First-principles data

We ran PBEsol on MgCdSTe in Pmm2 ((100) plane strained biaxially by -1.5%) and found that its volume is 27.8 Å³/atom. When CuC4N3 in Ima2 is calculated with HSE06+D3, the density is 2.166 g/cm³, the mean distance to the nearest neighbour is 1.280 Å, the lattice constant a is 7.753 Å, the lattice constant b is 10.76 Å, the lattice constant c is 5.647 Å and the mean distance from the Cu site to its 3 nearest neighbours is 1.912 Å. When ReZnO₃ in R3̄ is calculated with SevenNet-0 (machine-learned potential) (remark: doubtful: it relaxed to a cell whose proportions differ from the given one's by over 8%; without LO-TO splitting), the highest zone-center phonon frequency is 635 cm-1. When Zn₃Mg₃SiO₈ in C2/m is calculated with DD-RSH-CAM, the calculated smallest direct gap is 6.223 eV. We ran PET-MAD-S 1.6 (machine-learned potential) on CrB-type WB (uniaxially strained by +0.5% along [001]) (remark: without LO-TO splitting) and found that its highest zone-center phonon frequency is 644 cm-1. When SiS₂ in Pna2₁ ((001) plane strained biaxially by -0.75%) is calculated with PBEsol, the lowest optical phonon at the zone centre (negative if imaginary) is 88.62 cm⁻¹. When GaV₃O₈ in Cm (uniaxially strained by -1.2% along [010]) is calculated with r2SCAN+D3(BJ), the calculated band gap is 0.00 eV. When CdMgCs₂P₂ in P4̄m2 is calculated with PBEsol, the volume is 28.3 Å³/atom. Experimentally, NaCN (Fm-3m) has a static permittivity of 7.55 (293 K, at 100 kHz). We ran r2SCAN+D4 on NaCN in Pnma and found that its static dielectric constant is 2.7. We ran PBEsol on SiC in Imm2 (pressurized to 8 GPa) and found that its lowest optical phonon at the zone centre (negative if imaginary) is 299.2 cm⁻¹. We ran HSE06 on Ag₂CaBaAs₂ in C2/m and found that its calculated band gap is 0.53 eV. When Y4PAsBiSb in P2/m is calculated with HSE06, the volume is 26.8 Å³/atom. We ran r2SCAN+D3(BJ) on Ga₃InTe₃S in P3m1 (pressurized to 1.5 GPa) and found that its lattice constant a is 3.986 Å, its lattice constant c is 16.30 Å, its density is 5.470 g/cm³, its mean distance to the nearest neighbour is 2.549 Å, its shortest distance from In to its first shell of neighbours is 2.544 Å and its longest distance from In to its first shell of neighbours is 2.594 Å. When Sn₄CuPd₂ in R3̄m (under biaxial strain of +1.6% in the (101̄0) plane, other dimensions fixed) is calculated with r²SCAN, the mean distance to the nearest neighbour is 2.705 Å, the shortest distance from Cu to its first shell of neighbours is 2.635 Å and the longest distance from Cu to its first shell of neighbours is 2.812 Å. We ran SOGGA on BaMgSe2 in Cmcm and found that its volume is 28.5 Å³/atom. When Pb₂ZnMgAs₄ in I4̄ (uniaxially strained by +2.4% along [100]) is calculated with r²SCAN, the volume is 28.1 Å³/atom. We ran PBEsol on CuAcF₆ in C2/m (pressurized to 7.5 GPa) and found that its net magnetic moment is 0.00 μB/atom. When HfK₂F₄Cl₂ in C2/m is calculated with HSE06 (remark: doubtful), the hole mass (harmonic mean over directions) is 4.911 m_e. We ran PBEsol on CaAg₄Sb₂ in R3̄m and found that its density of states within about 0.2 eV of the Fermi level is 0.170 states/eV per atom. When HfZr3O8 in C222 (on the lattice of HfTi3O8) is calculated with ωB97X, the calculated smallest direct gap is 11.18 eV. When NbAlPb₂O₆ in Fm3̄m is calculated with SevenNet-l3i5 (machine-learned potential), the bulk modulus is 169 GPa. We ran MS0 on SnMg₂Cs₂Te₄ in C2/m and found that its volume is 38.8 Å³/atom. We ran PBEsol on L12 FeNi₃ (uniaxially strained by -3% along [110]) (remark: without LO-TO splitting) and found that its highest zone-center phonon frequency is 314 cm-1. When HfZr2Co3Zn3In3 in Imm2 (+1.5% biaxial strain in the (001) plane) is calculated with HSE06 (remark: doubtful: the gap is so narrow that the bands may be crossed or inverted), the calculated smallest direct gap is 0.386 eV.